Computed values

DFT-r2SCAN gives SrSn2Bi2As2 [R-3m] a mass density of 6.86 g/cm³, an energy above the convex hull of competing phases of 28 meV/atom, an E_coh of 3.08 eV/atom and a D(EF) of 0.03 per eV per atom.

r2SCAN+rVV10 gives TiGeMoS4 [#1] a mass density of 4.27 g/cm³, an energy above the convex hull of competing phases of 74 meV/atom, an E_coh of 4.90 eV/atom and a D(EF) of 0.16 per eV per atom.